| crystal | space group | system | theory | remark | result |
|---|---|---|---|---|---|
| D0c AlPt₃ | - | Al-site Co, sublattice concentration 1/8 | r²SCAN | - | a 5.475 Å; length of lattice vector c 7.861 Å; avg. dopant–NN distance (12 neighbors) 2.757 Å; atomic volume change ΔΩ/Ω0 -0.121 % |
| HgCd₅S₃Se₃ | Cm, #8 | - | Stillinger-Weber (force field) | - | bulk modulus B 58 GPa |
| SnCd₂Br₆ | C2/m, #12 | two-dimensional crystal, 1-layer slab | GLLB-SC | - | calculated direct gap Eg,dir 4.239 eV |
| Ga₂Cu₃Y | P6₃/mmc, #194 | - | PET-OMAD-S (machine-learned potential) | - | VRH shear modulus G 35.42 GPa; polycrystalline Young's modulus (Hill) 94.60 GPa; c11 159.7 GPa; c12 102.7 GPa; c13 56.61 GPa; c33 130.2 GPa |
| C15 V₂Ta | Fd3̄m, #227 | vanadium-site Zn, sublattice concentration 1/16 | HSE06 | - | density of states within about 0.4 eV of the Fermi energy 0.571 states/eV per atom |
| Bi₂SSe₂ | - | neutral Se vacancy (6-fold site) in a sheet, 35-site supercell | HSE06 | doubtful | EA 5.0 eV |
| ordered Zr₀.₄Ti₀.₆N (0 1 0) | Immm, #71 | thickness t = 6.6 Å | GGA-PBEsol | - | specific surface energy 1.5 J/m^2 |
| CsI2F | P4/mmm | - | GGA-PBEsol | - | hole eff. mass (directional harmonic avg.) 1.240 mₑ |
| cubic La2O3 | Ia-3 | Gd substituting for La (site 1 of 2), 1 in 16 | GGA-PBEsol | - | net spin magnetic moment per cell 7 μ_B; highest spin magnetic moment among all atomic sites 6.768 μ_B |
| Al₂Cu₄Rh₄Nb₃Ti₃ | Fmm2, #42 | - | PET-OMAD-S (machine-learned potential) | - | bulk modulus B 162 GPa |
| TlPdLa | P31m, #157 | neutral La-on-Pd antisite defect (9-fold site), 27-site supercell | r2SCAN+SOC | - | density of states within about 0.4 eV of the Fermi energy 0.646 states/eV per atom |
| Cu₂MoTi₅ (1 0 0) | I4/mmm, #139 | thickness t = 8.9 Å | GGA-PBEsol | - | specific surface energy 2.1 J/m^2 |
| Cr₆ScGe₆ (101̄1) | P6/mmm, #191 | thickness t = 11.5 Å | HSE06 | - | calculated bandgap energy 0.0 eV |
| Ta10Ge5Si | F222 | neutral Ge vacancy (10-fold site), 32-atom cell | HSEsol | - | density of states within about 0.4 eV of the Fermi energy 0.252 states/eV per atom |
| Ga₂Na₂GeSe₆ | Fdd2, #43 | neutral Na vacancy, 44-site supercell | GGA-PBEsol | - | net spin magnetic moment per cell 1 μ_B; highest spin magnetic moment among all atomic sites 0.314 μ_B |
| monoclinic NbAlO₄ | C2/m, #12 | Nb-site Au, sublattice concentration 1/6 | r2SCANh | - | calculated max. energy gap near EF 2.185 eV; calculated gap between the highest occupied and lowest unoccupied levels 2.185 eV |
| ordered Mg₀.₅Cd₀.₅S₀.₇₅Te₀.₂₅ | P3m1, #156 | Te-site Se, sublattice concentration 1/4 | GGA-PBEsol | - | ΔE_sub -0.7 eV |
| ZnBeTe₂ (0 1 0) | Pmc2₁, #26 | thickness t = 21.4 Å | WC | - | ionisation energy 5.1 eV |
| Mn₃N₂ | R3̄c, #167 | - | GGA-PBEsol | - | V/N 9 Å³ per atom |
| CuIrO₄ | I4₁md, #109 | - | v2-sregTM | - | density of states within about 0.4 eV of the Fermi energy 0.584 states/eV per atom |
| In₂SrP₂ (112̄0) | R3̄m, #166 | thickness t = 8.2 Å | HSEsol | - | ionisation energy 3.8 eV |
| In₇HfPt₁₂ | P3m1, #156 | middle one of the dopant pairs | optB88-vdW | doubtful: it includes the strain energy of another functional's geometry | pair interaction energy (negative = attractive) -0.685 eV |
| ZnAgSc₄ | P4/mmm, #123 | Zn-site Cd, sublattice concentration 1/4 | r2SCAN+SOC | doubtful: it includes the strain energy of another functional's geometry | ΔE_sub 0.3 eV |
| Ba4Mg4AlGa3 | I4mm | - | r²SCAN | - | mixing energy relative to BaMgGa and BaMgAl in the P4/nmm structure 1.17 meV/atom |
| Al₂MoTi (1 0 0) | Imm2, #44 | thickness t = 12.2 Å | HSEsol | - | density of states within about 0.2 eV of the Fermi energy 0.444 states/eV per atom |
| FeZn2Al4Ga2 | Amm2 | - | r²SCAN | - | formation energy from the elements 0.0 eV per atom |
| Y6NiSn2 | P-62m | neutral Ni-on-Sn antisite, 27-atom cell | GGA-PBEsol | - | mean outward displacement of first-shell atoms from the defect site -0.095 Å; maximum displacement of a host atom from its unrelaxed position 0.321 Å |
| MoNb₄Ta₄ | - | thin film exposing the (110) face, ~14 Å thick, indexed on the ordered crystal's axes, outermost Nb replaced by Ti | HSE06 | - | magnetization M 0.6 μ_B/atom |
| ordered InTe₀.₃₇₅Se₀.₅S₀.₁₂₅ | P3m1, #156 | neutral In vacancy (site 4 of 8), 48-site supercell | HSE06+D3(BJ) | - | calculated gap between the highest occupied and lowest unoccupied levels 0.000 eV; highest spin magnetic moment among all atomic sites 0.114 μ_B |
| Ba2AgZn7 | P-4m2 | - | r²SCAN | - | density of states within about 0.4 eV of the Fermi energy 0.572 states/eV per atom |
| Zn₂CdO₃ (1 0 0) | I4̄m2, #119 | thickness t = 6.6 Å | HSE06 | - | EA 4.3 eV |
| RbSnCl3 | P21/m | - | PBEsol+D3(BJ) | doubtful: it includes the strain energy of another functional's geometry | formation energy from the elements -1.5 eV per atom |